formula & theory & remark & result \\
\hline
single Cu adatom at a B-type step on Cu(111) with Al in every other edge site & transition-state theory on r2SCAN+rVV10 & this method missed its lab check on barriers; the added element's arrangement is assumed; the prefactor is assumed, and may be tenfold off & step-down rate per path via exchange with a step-edge atom at 25 °C 3.9e+10 s⁻¹; step-down rate per path via exchange with a step-edge atom at 100 °C 8.6e+10 s⁻¹ \\
a single Rh adatom at an A step (with a square microfacet), with Ni in every second site of its edge, of Rh(111) & transition-state theory on PBEsol & the same calculation in r2SCAN+rVV10 missed its lab check on barriers; the added element's arrangement is assumed; the prefactor is assumed, and may be tenfold off & step-down rate per path via exchange with a step-edge atom at 25 °C 2.3e+08 s⁻¹; step-down rate per path via exchange with a step-edge atom at 100 °C 1.5e+09 s⁻¹; step-down rate per path via exchange with a step-edge atom at 250 °C 1.2e+10 s⁻¹; step-down rate per path via exchange with a step-edge atom at 400 °C 4e+10 s⁻¹ \\
single ruthenium adatom at the B-type step edge, with its triangular microfacet, on iridium (111) & transition-state theory on r2SCAN+rVV10 & this method missed its lab check on barriers; functionals disagree on its spin; the prefactor is assumed, and may be tenfold off & step-down rate per path via exchange with a step-edge atom at 25 °C 3900 s⁻¹; step-down rate per path via exchange with a step-edge atom at 100 °C 230000 s⁻¹; step-down rate per path via exchange with a step-edge atom at 250 °C 2.3e+07 s⁻¹; step-down rate per path via exchange with a step-edge atom at 400 °C 3e+08 s⁻¹ \\
a single Ru adatom at a B step (with a triangular microfacet), with Zn in every third site of its edge, of Ru(0001) & transition-state theory on PBEsol & the same calculation in r2SCAN+rVV10 missed its lab check on barriers; functionals disagree on its spin; the added element's arrangement is assumed; the prefactor is assumed, and may be tenfold off & step-down rate per path via exchange with a step-edge atom at 25 °C 1e+09 s⁻¹; step-down rate per path via exchange with a step-edge atom at 100 °C 5.3e+09 s⁻¹; step-down rate per path via exchange with a step-edge atom at 250 °C 3.3e+10 s⁻¹; step-down rate per path via exchange with a step-edge atom at 400 °C 9.3e+10 s⁻¹ \\